Computed values

L12 NiPt₃
functional: GGA-PBE
volume: 14.5 Å³/atom